Crystal, Case, Method, Remark, "E_B(Hf 4f7/2) (adsorbate-free surface E_vac = 0, calibrated to one experimental line) [eV]"
hydroxylated α-Al2O3(0001) slab carrying 15.3 bridging OH groups per square nanometer of surface, "Hf atom (in a molecule with no bond to the surface; bonded to 4 N) of intact adsorbed Hf(NEtMe)4, coverage 0.73 per nm²", PBEsol ΔSCF on r²SCAN+rVV10 geometries, "its lab check passed, but had no case like this; its calibration, in a metal, may not carry over; less sure for a transition metal in a compound", 19.53
"fluorinated monoclinic HfO2(-111), with 18.3 F per nm²", "surface Hf atom (bonded to 3 O and 4 F, and to Cl of the adsorbate; 2.1 Å below the adsorbate-free surface's top heavy atom) beside intact adsorbed AlMe2Cl, coverage 0.76 per nm²", r²SCAN ΔSCF on r²SCAN+rVV10 geometries, "its lab check passed, but had no case like this; the surface is metastable, as it has a lower form; its calibration, in a metal, may not carry over; a bond of the surface opens; less sure, as electrons probably drifted into a level that the hole pulls down; less sure for a transition metal in a compound", 24.77
"Ge(100)-(2×1) with every dimer capped by one OH and one H, the OH groups aligned on one side of the row", "Hf atom (bonded to 4 Cl, and to 2 O of the surface) of intact adsorbed HfCl4, coverage 0.78 per nm²", HSE06 ΔSCF on r²SCAN+rVV10 geometries, "its lab check passed, but had no case like this; its calibration, in a metal, may not carry over; at best metastable, as a reacted form is lower; less sure, as electrons probably drifted into a level that the hole pulls down; less sure for a transition metal in a compound", 21.61
a-InGaZnO4 with OH coverage of 6.9 nm⁻², "Hf atom (in C6H16HfN2; bonded to 2 N, and to 3 O of the surface) of the adsorbed product of the step O-H* + O-Hf(NEtMe)3* → (O)2Hf(NEtMe)2* + HNEtMe (earlier: Hf(NEtMe)4 binds at O-H and loses NEtMe as HNEtMe), coverage 0.86 per nm²", r²SCAN ΔSCF on r²SCAN+rVV10 geometries, "its lab check passed, but had no case like this; one small patch, and a learned potential made the glass; the surface is metastable, as it has a lower form; its calibration, in a metal, may not carry over; the product may have lower forms; less sure for a transition metal in a compound", 20.68
bare β-Ga2O3(010), "Hf atom (bonded to 3 N and C, and to 2 O of the surface) of intact adsorbed HfCp(NMe2)3, coverage 0.73 per nm²", HSE06 ΔSCF on r²SCAN+rVV10 geometries, "its lab check passed, but had no case like this; the surface is metastable, as it has a lower form; partly dissociated, with a bond stretched by over 18%; its calibration, in a metal, may not carry over; a bond of the surface opens; less sure for a transition metal in a compound", 22.53
"bare α-quartz SiO2(0001), closed by siloxane bridges", "Hf atom (in Cl3Hf; bonded to 3 Cl, and to 3 O of the surface) of the adsorbed product of the step HfCl4 → HfCl3* + Cl*, coverage 0.70 per nm²", HSE06 ΔSCF on r²SCAN+rVV10 geometries, "its lab check passed, but had no case like this; its calibration, in a metal, may not carry over; the product may have lower forms; less sure for a transition metal in a compound", 23.08
a-Ta2O5 with OH coverage of 4.7 nm⁻², "Hf atom (in C7H12HfNO; bonded to N, O and 5 C, and to 2 O of the surface) of the adsorbed product of the step O-Hf(C5H5)(NMe2)2* + H2O → O-Hf(C5H5)(NMe2)(OH)* + HNMe2 (earlier: HfCp(NMe2)3 binds at O-H and loses NMe2 as HNMe2), coverage 0.79 per nm²", r²SCAN ΔSCF on r²SCAN+rVV10 geometries, "its lab check passed, but had no case like this; one small patch, and a learned potential made the glass; the surface is metastable, as it has a lower form; its calibration, in a metal, may not carry over; the product may have lower forms; less sure for a transition metal in a compound", 21.10